Simulation summary

Q: What does hybrid DFT (HSE06) give for ZrVCuAgGa4 in Pmm2 (remark: doubtful: the cells may be in different spin or electronic states, so their differences needn't come from the stated change)?
A: The density of electronic states g(E) within roughly 0.4 eV on either side of the Fermi level is 0.423 states/eV per atom and the mixing enthalpy with respect to P4mm ZrVCu$_2$Ga$_4$ and P4mm ZrVAg$_2$Ga$_4$ is 56.59 meV/atom.

Q: What does OFR2 give for V$_2$NbTa$_2$C$_5$ in R-3m (remark: doubtful: the cells may differ in a second way, such as a distortion that only some of them made, so their differences needn't come from the stated change)?
A: The density of electronic states g(E) within roughly 0.4 eV on either side of the Fermi level is 0.429 states/eV per atom.